Calculated properties

Q: What does r2SCAN with independent particles and HSE06's gap, where absorption reaches 1 per μm give for ZrCuSiAs-type LaZnAsO (P4/nmm) (gap: HSE06, wavelength: 589, thickness: 500) (remark: 1.20 eV above the gap)?
A: The photon energy at which absorption reaches 1 per μm is 2.55 eV.

Task: estimate the RPBE result for the (10-13) surface of Ni2Si3 (P63/mmc).
Answer: adsorption energy of whole N2 in RPBE -0.06 eV

Task: estimate the r2SCAN+rVV10 result for the (0001) surface of Ta3MoS8 (P63/mmc, No. 194).
Answer: surface energy 0.20 J/m²

Task: estimate the r2SCANh result for Pb15TaTe24 (P1, No. 1).
Answer: net moment 0.03 μB per atom